HSE06 run on CsAgAu2Se2 in C2/m, -1.6% biaxial strain in the (001) plane (remark: doubtful) finished: electron band mass = 0.38 m_0